Simulation summary

[r2SCAN+rVV10] HfO₂(001) (monoclinic, fluorinated, bridging F: 7.6 nm⁻²), surface Hf atom (bonded to 4 O, 2 F and H; 1.1 Å below the adsorbate-free surface's top heavy atom) beside intact adsorbed GeH4, coverage 0.95 per nm² (remark: one of several forms of this termination; the surface is metastable, as it has a lower form): shortest bond length Hf-O = 1.93 Å, longest bond length Hf-O = 2.19 Å, shortest bond length Hf-F = 2.09 Å, longest bond length Hf-F = 2.14 Å, bond length Hf-H = 2.29 Å